First-principles data

HfCoSi [Pnma, no. 62], Al-on-Co substitution, site fraction 1/8 by r2SCAN => substitution energy 0.72 eV
HfTiCu₃ [P4/nmm, no. 129], Zr-on-Hf substitution, site fraction 1/8 by PBEsol => substitution energy 0.03 eV
Cs₄Au₂AsBi [Amm2, no. 38], Sb-on-Bi substitution, site fraction 1/4 by SevenNet-l3i5 (machine-learned potential) => substitution energy -0.35 eV
TiVW₄N₆ [Pm, no. 6], S-on-N substitution (site 4 of 6), site fraction 1/12 by HSE06 => substitution energy 2.79 eV
Ag₂Cu [P3m1, no. 156], In-on-Ag substitution (site 6 of 6), site fraction 1/24 by GAM (remark: doubtful: it includes the strain energy of another functional's geometry) => substitution energy -0.27 eV
Mn₂Ir₉Rh [P4/mmm, no. 123], Zn-on-Rh substitution, site fraction 1/4 by PBEsol => substitution energy -0.05 eV
La₂Pt₄Al₃Si [P4̄m2, no. 115], Au-on-Pt substitution (site 1 of 3), site fraction 1/16 by AM05 (remark: doubtful: it includes the strain energy of another functional's geometry) => substitution energy 0.83 eV
Rb₂Cu₂STe [Amm2, no. 38], As-on-S substitution, site fraction 1/6 by LDA (remark: doubtful: it includes the strain energy of another functional's geometry) => substitution energy 2.47 eV